We ran N12 on Hf substituting for Ta (site 2 of 2) in Ta4TiC5 (space group R-3m) (1 in 16) and found that its density of states within about 0.4 eV of the Fermi energy is 0.312 states/eV per atom.
We ran DFT (LDA) on LaNi4Ga6 (space group P-6m2) and found that its density of states within about 0.4 eV of the Fermi energy is 0.433 states/eV per atom.
When mercury substituting for indium in La4RhIn (space group C2/c, #15) (1-in-4 replacement) is calculated with DFT-r2SCAN, the density of states within about 0.4 eV of the Fermi energy is 0.961 states/eV per atom.
When Sc4Pt2NiZn (space group R-3m, #166) is calculated with HISS, the density of states within about 0.4 eV of the Fermi energy is 0.456 states/eV per atom.
When a neutral aluminum-on-molybdenum antisite defect (next to 9 Al and 3 Ni) in Mo2NiAl9 (space group P1, #1) (supercell size: 36 atoms) is calculated with optB88-vdW, the density of states within about 0.4 eV of the Fermi energy is 0.337 states/eV per atom.
When a neutral nitrogen vacancy in dicobalt nitride (space group Pbcn, #60) (supercell size: 24 atoms) is calculated with DFT-PBEsol, the density of states within about 0.4 eV of the Fermi energy is 1.121 states/eV per atom, the spin polarization P close to the Fermi level is -28.17 %, the net μ_spin per cell is 5.849 μB and the largest atomic spin magnetic moment is 0.933 μB.
When MoTlO4 (space group Cmmm, #65) is calculated with DFT-PBEsol, the density of states within about 0.4 eV of the Fermi energy is 0.262 states/eV per atom, the spin polarization P close to the Fermi level is 30.67 % and the largest atomic spin magnetic moment is 0.664 μB.
When IrPtCuAl (space group F-43m, #216) is calculated with r²SCAN+rVV10 (remark: doubtful), the density of states within about 0.4 eV of the Fermi energy is 0.372 states/eV per atom.
We ran DFT-PBEsol on MnRhCoSi (space group F-43m, #216) and found that its density of states within about 0.4 eV of the Fermi energy is 0.404 states/eV per atom, its spin polarization P close to the Fermi level is 38.63 % and its largest atomic spin magnetic moment is 3.294 μB.
When a neutral F interstitial in WTi3O8 (space group Pmm2) (24-atom cell) is calculated with r²SCAN+rVV10, the density of states within about 0.4 eV of the Fermi energy is 0.250 states/eV per atom, the spin polarization P close to the Fermi level is 38.92 %, the net μ_spin per cell is 2.764 μB and the largest atomic spin magnetic moment is 0.503 μB.
We ran DFT-r2SCAN on TiMo3N4 (space group P3m1, #156) and found that its density of states within about 0.4 eV of the Fermi energy is 0.399 states/eV per atom.
When a neutral nickel vacancy (site 3 of 4) in Mg3Ni8Sn (space group Cm, #8) (supercell size: 36 atoms) is calculated with HISS, the density of states within about 0.4 eV of the Fermi energy is 0.523 states/eV per atom.
We ran DFT-HSE06 on a neutral vanadium vacancy in VPd2Zn (space group P4/mmm, #123) (supercell size: 32 atoms) and found that its density of states within about 0.4 eV of the Fermi energy is 0.477 states/eV per atom.
When a neutral W vacancy (site 3 of 3) in V3W3N4 (space group P4mm) (40-atom cell) is calculated with r²SCAN-L, the density of states within about 0.4 eV of the Fermi energy is 0.510 states/eV per atom.
When carbon substituting for nitrogen in MgLa4N (space group P-1, #2) (1-in-6 replacement) is calculated with DFT-PBEsol, the density of states within about 0.4 eV of the Fermi energy is 1.017 states/eV per atom.
When body-centered cubic vanadium metal is calculated with DFT-PBEsol, the density of states within about 0.4 eV of the Fermi energy is 1.634 states/eV per atom.
When cadmium substituting for indium in BaAuZnIn (space group R3m, #160) (1-in-8 replacement) is calculated with HSE03, the density of states within about 0.4 eV of the Fermi energy is 0.577 states/eV per atom.
When 1T-platinum ditelluride is calculated with DFT-PBEsol, the density of states within about 0.4 eV of the Fermi energy is 0.397 states/eV per atom.
When Zr5TaIr2 (space group P-4m2, #115) is calculated with DFT-PBEsol, the density of states within about 0.4 eV of the Fermi energy is 1.069 states/eV per atom and the mixing energy relative to Zr3Ir and Ta3Ir in the Pm-3n structure is 26.20 meV/atom.
We ran vdW-DF2 on gallium substituting for germanium in Sr2GeAsSb (space group P-1, #2) (1-in-6 replacement) and found that its density of states within about 0.4 eV of the Fermi energy is 0.187 states/eV per atom.
We ran r²SCAN+SOC on VPdS2 (space group P-6m2, #187) and found that its density of states within about 0.4 eV of the Fermi energy is 0.594 states/eV per atom.
When ZrCoSi (space group P21/m) is calculated with DFT-HSE06 (remark: doubtful: the average over energy may be far from the value at the Fermi level itself, and can even change the other way), the density of states within about 0.4 eV of the Fermi energy is 0.468 states/eV per atom.
We ran r²SCAN+rVV10 on a neutral vanadium vacancy in Ti2VCN2 (space group I4/mmm, #139) (supercell size: 30 atoms) and found that its density of states within about 0.4 eV of the Fermi energy is 0.280 states/eV per atom.
When HfZrAg2 (space group Cmm2) is calculated with DFT-PBEsol, the density of states within about 0.4 eV of the Fermi energy is 0.524 states/eV per atom, the isotropic shear modulus μ (Hill approximation) is 56.86 GPa, the E_VRH is 148.4 GPa, the ν_VRH is 0.305, the v_L (polycrystal) is 4.386 km/s and the transverse acoustic velocity v_T in polycrystalline form is 2.322 km/s.
We ran DFT-PBEsol on Si substituting for Al in Ti3Co4Al (space group P4/mmm) (1 in 4) and found that its density of states within about 0.4 eV of the Fermi energy is 0.899 states/eV per atom, its spin polarization P close to the Fermi level is 17.40 %, its net μ_spin per cell is 10.7 μB and its largest atomic spin magnetic moment is 0.739 μB.
We ran DFT-r2SCAN on Nb13Pd3 (space group Amm2, #38) and found that its density of states within about 0.4 eV of the Fermi energy is 0.860 states/eV per atom.
We ran r²SCAN+SOC on lanthanum substituting for calcium in CaRhAl5 (space group P4/mmm, #123) (1-in-4 replacement) and found that its density of states within about 0.4 eV of the Fermi energy is 0.301 states/eV per atom.
We ran DFT-r2SCAN on germanium substituting for tin in La4SnSb2 (space group I-42d, #122) (1-in-4 replacement) and found that its density of states within about 0.4 eV of the Fermi energy is 0.860 states/eV per atom.
When Nb2Ta3Al (space group R-3m) is calculated with WC, the density of states within about 0.4 eV of the Fermi energy is 0.947 states/eV per atom.
When zirconium substituting for lanthanum in LaAg4Zn (space group F-43m, #216) (1-in-4 replacement) is calculated with vdW-DF3-opt2, the density of states within about 0.4 eV of the Fermi energy is 0.476 states/eV per atom.
We ran DFT-r2SCAN on a neutral platinum vacancy in Fe5Co7Pt2 (space group C2/m, #12) (supercell size: 28 atoms) and found that its density of states within about 0.4 eV of the Fermi energy is 0.571 states/eV per atom, its spin polarization P close to the Fermi level is -54.15 %, its net μ_spin per cell is 56.57 μB and its largest atomic spin magnetic moment is 3.145 μB.
We ran LAK on Ti2RhPtGa2 (space group P-6m2, #187) and found that its density of states within about 0.4 eV of the Fermi energy is 0.590 states/eV per atom.